First-principles data

A Zn atom (bonded to 4 O; 2.78 Å from the defect) at an O vacancy (charge +2; the missing O was bonded to 1 In, 1 Ga and 2 Zn; nearest metals Zn at 2.0 Å, Ga at 2.1 Å, In at 2.3 Å, Zn at 2.8 Å and Zn at 3.0 Å) in non-crystalline In–Ga–Zn oxide with [In]:[Ga]:[Zn] = 5:1:6 was studied in r2SCAN (remark: not checked against measurements; a learned potential made the glass; without the cell's charged background, about 0.2 eV higher per unit of positive charge; with the core hole its sign may differ), where its initial-state Zn 1s binding-energy shift (relative to its element's mean in the defect-free film) equals 0.20 eV and its initial-state Zn 1s binding-energy shift (relative to the same atom without the defect) equals 0.07 eV. substitutional W on the Zr site in amorphous Ru50Zr50 (mean of the per-site values) was studied in RPBE on r²SCAN geometries (remark: the same calculation in r2SCAN missed its lab check; a learned potential made the glass; only 1 site gave a value; sites were chosen for an easy hop of the host's atom), where its activation energy of the vacancy hop relative to Zr's own (barrier difference less binding) equals 0.48 eV. Within r²SCAN+rVV10, a hexagonal wurtzite GaN(0001) slab between the Ti-terminated (111) surfaces of two TiC electrodes shorted together (monodomain film of 8 cation layers, rocksalt TiC electrodes strained to the film lattice, sharp interfaces, layer index increasing along P) (remark: not checked against measurements) is found to have a density of states at the Fermi level in cation plane 7 of 0.0029 per eV per cation and a density of states at the Fermi level in cation plane 8 of 0.0048 per eV per cation. the electron-induced loss of a singly charged chlorine cation from gas-phase TaCl2Br3 leaving neutral TaClBr3 and 2 free electrons was studied in PBE0-D3(BJ)//ωB97X-D3(BJ) (remark: not checked against measurements), where its thermochemical threshold energy at 0 K equals 16.54 eV. Within scalar-relativistic r²SCAN, the B–Ga pair (neutral atoms, isolated) (energies in the center-of-mass system, classical scattering by the repulsive branch of the lowest state identified) (remark: not checked against measurements) is found to have a momentum-transfer cross section (at 100 eV) of 2.01 Å², a momentum-transfer cross section (at 300 eV) of 1.08 Å², a momentum-transfer cross section (at 1000 eV) of 0.486 Å² and a momentum-transfer cross section (at 3000 eV) of 0.193 Å². Within HSE06 on r²SCAN+rVV10 geometries, layered hexagonal AlN (layers constrained to be planar) with 25% of the cations replaced by In atoms that fill adjacent basal planes one after another (relaxed lattice, Al36In12N48 simulation cell) (remark: this method missed its lab check) is found to have a calculated band gap (counting any defect levels) of 3.53 eV. Within PBEsol, H atoms randomly occupying interstitial sites in Co (No. 194) (3.1 per 100 host sites, ferromagnetic initial configuration) is found to have a rough share of the projected density of states at the Fermi level (on Co) of 100 % and a rough share of the projected density of states at the Fermi level (on H) of 0.0 %. gaseous BCl2(NHtBu) was studied in PBE0-D3(BJ), where its dipole moment equals 3.25 D, its HOMO energy equals -7.85 eV, its calculated HOMO-LUMO gap equals 7.50 eV, its zero-point energy equals 384.8 kJ/mol, its standard entropy at 298 K equals 404 J/(mol K) and its harmonic wavenumber of the strongest infrared band equals 1526 cm-1.